formula & case & functional & remark & ¹⁷O C_Q [MHz] \\
\hline
amorphous InGaZnO4 cooled from the melt at 270 K/ps & O atom (bonded to 2 In and 1 Ga; 2.80 Å from the defect) at an O vacancy holding one H (charge -1; as H on metal; the missing O was bonded to 2 In and 1 Ga; nearest metals In at 1.8 Å, Ga at 2.1 Å, In at 2.4 Å, In at 3.5 Å and Ga at 3.5 Å) & LAK on r²SCAN geometries & such values missed their lab check; a learned potential made the glass; it may ionize in a larger cell; metals trap two of the electrons, and in HSE06 such forms are almost never as stable as charge +1 & 5.46 \\